adsorbed AlH(CH3) on the aluminum-terminated (100) surface of RuAl already bearing 1.9 PF3 per square nanometer, cell cross-section 1.07 nm^2
functional: rev-vdW-DF2
shortest adsorbate-to-substrate Al–Ru bond distance: 2.48 Å
d_min(Al_ads-Al_surf): 2.58 Å
shortest adsorbate-to-substrate H–Al bond distance: 1.75 Å
r(Al–C) within the adsorbate: 1.96 Å
r(C–H) within the adsorbate: 1.10 Å
r(Al–H) within the adsorbate: 1.78 Å